{"compound": "elementary step Si₂H₆* → SiH₃SiH₂* + H* on the Si termination of tetragonal WSi₂(112) at 8.0 nm⁻² Cl precoverage", "system": "periodic surface cell of 1.24 square nanometres", "method": "r2SCAN+rVV10//rev-vdW-DF2", "remark": "the same calculation in rev-vdW-DF2 missed its lab check on clean surfaces' barriers; the layer has a lower arrangement that the search missed; the saddle has no imaginary mode on a rigid slab; the surface itself rearranges; may include a further rebuilding of the surface; it binds differently on the clean surface", "transition-state destabilisation relative to the clean surface, both energies referenced to the gas (positive = less stable) [eV]": 0.26}
{"compound": "HCN adsorbed on N-precovered (2.0 nm⁻²) Si-terminated NbSi₂(101̄2)", "system": "periodic surface cell of 1.53 square nanometres", "method": "rev-vdW-DF2", "remark": "the surface itself rearranges; the search may have missed a lower arrangement of the layer", "net QTAIM charge on the adsorbate [e]": -2.20, "change in work function due to adsorption [eV]": -0.13, "highest unscaled harmonic adsorbate frequency ω_max [cm⁻¹]": 2997}
{"compound": "diffusion of C in bulk bcc Ta", "method": "r2SCAN", "remark": "this method missed its lab check", "energy of substitutional C relative to the lowest-energy C configuration there [eV]": 3.10, "excess energy of C on an interstitial site over the most favorable C configuration there [eV]": 0.00}
{"compound": "diamond cubic silicon", "space_group": "Fd3̄m", "system": "Mnᵢ–Au_Si, charge 0, spin 2, about Cs symmetry, nucleus: Si with 3 Si at 2.33 to 2.38 Å, 1 Au at 2.47 Å and 1 Mn at 2.73 Å, 2.73 Å from the atom with the most spin, mean of 2 alike", "method": "PBEsol on HSE06 geometries", "remark": "sensitive to the k-mesh", "net spin within the atom's Voronoi cell [electrons]": -0.021}
{"compound": "free-standing (101) slab of tetragonal (P42/nmc) ZrO₂ with 6 cation layers", "system": "orientation indexed to a 3.6 × 3.6 × 5.2 Å cell, each surface covered with 2 H₂O, 2 substitutional Al at Zr sites with 1 vacant O site in each 45 Å² lateral cell, dopants in the middle of the slab", "method": "r2SCAN+rVV10", "remark": "not checked against measurements; the doped film is only metastable; sensitive to the arrangement of H", "magnitude of the dopant-induced change in the vacuum potential step across the slab [eV]": 0.60}
{"compound": "hydroxylated (1̄11) surface of monoclinic HfO₂ with 2.3 terminal and 2.3 bridging OH groups per nm²", "system": "N atom (in C9H23HfN3; bonded to 2 C and Hf, and to Hf of the surface; one of 2 alike) of the adsorbed product of the step O-Hf(NEtMe)3* + O → O-Hf(NEtMe)2(NMeCHMe)* + OH (earlier: Hf(NEtMe)4 binds at O-H and loses NEtMe as HNEtMe), θ = 0.76 nm⁻²", "method": "PBEsol ΔSCF on r2SCAN+rVV10 geometries", "remark": "not checked against measurements; the product may have lower forms", "N 1s core-electron binding energy (CEBE) relative to that of N with 2 C and one Hf as bonded neighbors in the free TEMAH molecule [eV]": 0.16}
{"compound": "beta-silicon nitride", "space_group": "P6₃/m", "system": "Ti_Si–P_Si, charge -2, spin 1/2, about C1 symmetry, nucleus: Si with 4 N at 1.68 to 1.75 Å, 3.1 Å from the atom with the most spin, the higher in isotropic coupling's size of 2 such", "method": "r2SCAN on HSE06 geometries", "net spin within the atom's Voronoi cell [electrons]": 0.008}
{"compound": "cubic SrTiO3 (Pm-3m) with F on 1.23% of the O sites (6.2×10²⁰ cm⁻³)", "system": "periodic array of neutral dopants, at the undoped r2SCAN lattice, no spin-orbit coupling", "method": "LAK on r2SCAN geometries", "remark": "not checked against measurements", "calculated EC − EV of the undoped host [eV]": 2.488}
{"compound": "saddle-point configuration for an inward O hop at the Sc-terminated ScSi(010) surface", "system": "axes c < a < b, the most weakly bound atom of an adsorbed layer of 5.2 O atoms/nm² (3 per cell), with the others left on the surface, between its most stable site up to 2.15 Å deep and that 2.15 to 4.3 Å deep", "method": "rev-vdW-DF2", "remark": "rough, as the saddle is mainly a motion of other atoms; the saddle leads to a state with a displaced host atom", "wavenumber ν̃ of the lower of two localised O modes across the path in a static lattice [cm⁻¹]": 334, "frequency ν of the stiffer of the two O vibrations perpendicular to the diffusion path, host held fixed [cm⁻¹]": 352}
{"compound": "gas-phase dissociative ionization e⁻ + Cu(OH)(iPr-amd) → Cu(iPr-amd) + OH⁺ + 2 e⁻", "system": "iPr-amd: N,N'-diisopropylacetamidinato", "method": "r2SCAN-D4//ωB97X-D3(BJ)", "remark": "not checked against measurements; the double hybrid and the other functionals disagree", "thermodynamic energy threshold E_thr at 0 K [eV]": 16.58}
{"compound": "surface reaction SiH₃N(CH₃)₂* → SiH₂N(CH₃)₂* + H* on the (110) face of CsCl-type RuSi with mixed Ru–Si termination and 3.1 preadsorbed PF₃ per nm²", "system": "periodic surface cell of 0.97 square nanometres", "method": "harmonic transition-state theory on RPBE//rev-vdW-DF2", "remark": "may be too fast, as any rise to the separated fragments isn't counted", "log₁₀ of the forward rate constant kf (s⁻¹) at 200 °C": 12.1, "log₁₀ of the forward rate constant kf (s⁻¹) at 300 °C": 12.4, "log₁₀ of the forward rate constant kf (s⁻¹) at 400 °C": 12.6, "log10 of the reactive sticking coefficient at 300 °C, neglecting site blocking by the layer": -4.8}
{"compound": "3C-silicon carbide", "system": "V_Si–P_Si, 3C polytype, charge 0, spin 3/2, about Cs symmetry, nucleus: Si with 4 C at 1.84 to 1.90 Å, 1.84 Å from the atom with the most spin", "method": "PBEsol on HSE06 geometries", "remark": "the isotropic part lacks core polarization", "Si-29 contact hyperfine constant [MHz]": 7.41, "anisotropic part b of the silicon-29 hyperfine interaction (where A∥ = a + 2b) [MHz]": -0.18}
{"compound": "α-gallium nitride", "system": "Nᵢ–Ge_Ga, defect charge +1, near-Cs geometry, strictly C1", "method": "RPBE at r2SCAN's lattice", "N–N bond length at the defect [Å]": 1.342}
{"compound": "α-quartz silica", "space_group": "P3₂21", "system": "V_Si–P_Si, overall spin moment 1 μB when the defect charge is -2, 0 μB when it is -3, metastable arrangement when it is -3", "method": "HSE06 + one-dimensional multiphonon theory", "remark": "one charge is never the lowest (negative U); an unsure charge correction; one vibration describes it poorly; the repulsion is overstated; such values missed their lab check badly, and real capture can be far faster", "electron capture cross-section σn at 300 K via direct multiphonon emission, defect charge q = -2 before capture [cm²]": 1e-22, "electron capture cross-section σn at 450 K via direct multiphonon emission, defect charge q = -2 before capture [cm²]": 1.3e-21, "electron trapping coefficient at 300 K via direct multiphonon emission, trap charge state -2 prior to capture [cm³/s]": 1.7e-15, "Ea of the electron capture cross section around 300 K, defect initially in charge state -2 [eV]": 0.18}
{"compound": "adsorbate-free β-Ga₂O₃(010)", "system": "surface O atom (bonded to Ga, and to Cl of the adsorbate; 0.3 Å above the adsorbate-free surface's top heavy atom) beside reacted Cl2 (split into Cl (on O) and Cl (on Ga)), θ = 0.73 nm⁻²", "method": "r2SCAN on r2SCAN+rVV10 geometries", "remark": "the surface is metastable, as it has a lower form; other products may be lower; less sure, as electrons probably drifted into a level that the hole pulls down", "atoms-in-molecules (AIM) charge on O with the core vacancy present and its charge counted [e]": -0.55}
{"compound": "In-Ga-Zn oxide (amorphous, 2:3:1 metal atomic ratio)", "system": "metal with a share of the trapped electrons at an O vacancy (charge 0)", "method": "HSE06 ΔSCF on r2SCAN geometries", "remark": "not checked against measurements; a learned potential made the glass; some sites may ionize in a larger cell; some sites include a lasting rearrangement of the glass", "In 3d XPS binding-energy shift from the element's average in the defect-free film (mean over 26 In-occupied sites) [eV]": -0.44, "ΔEB(In 3d) relative to the In average in the defect-free film (minimum of 26 In sites) [eV]": -1.38, "In 3d core-level shift (CLS) from the mean In 3d BE of the defect-free film, maximum across the 26 sites that are In [eV]": 0.05, "In 3d ΔBE spread (1σ over the 26 selected sites that are In) [eV]": 0.32, "In 3d core-level shift (CLS) averaged over the 8 sites with 3 O as bonded neighbours and referenced to the mean In binding energy in the defect-free film [eV]": -0.48, "In 3d core-level shift (CLS) averaged over the 13 sites with 4 O as bonded neighbours and referenced to the mean In binding energy in the defect-free film [eV]": -0.40}